DFT-r2SCAN gives WC-type molybdenum monophosphide (uniaxial strain ε = -3% along [11-20]) a wavenumber of the lowest-lying optical phonon at the Brillouin zone centre (negative if imaginary) of 409.1 cm⁻¹.
MACE-MPA-0 (machine-learned potential) predicts that Sn₇S₂Se₅ (space group R-3m, #166) has a wavenumber of the lowest-lying optical phonon at the Brillouin zone centre (negative if imaginary) of 12.70 cm⁻¹.